crystal; symmetry; method; result
In2CdPbCl6; P4mm; r2SCAN+rVV10; "hole mass (in the ab plane) 1.6 m_e; hole mass (along c) 0.36 m_e"
palladium(II) fluorosulfate; P-3; r2SCAN+rVV10; hole mass (in the ab plane) 2.0 m_e